Simulation summary

- wurtzite ZnO (space group P63mc), interstitial O, charge +1, spin 1/2, about C1 symmetry, nucleus: Zn with 4 O at 1.91 to 2.07 Å, 2.07 Å from the atom with the most spin, mean of 2 alike: r2SCAN on HSE06 geometries ⁶⁷Zn quadrupolar coupling constant CQ 38.2 MHz, Voronoi atomic spin population ρ 0.009 electrons
- InGaZnO₄ (space group P2/m), substitutional Li on the Zn site, Ga and Zn ordered in rows, charge 0, spin 1/2, about C1 symmetry, nucleus: Zn with 4 O at 1.97 to 2.03 Å, 2.03 Å from the atom with the most spin: DD-PBE0 on HSE06 geometries ⁶⁷Zn quadrupolar coupling constant CQ 13.5 MHz, Voronoi atomic spin population ρ -0.001 electrons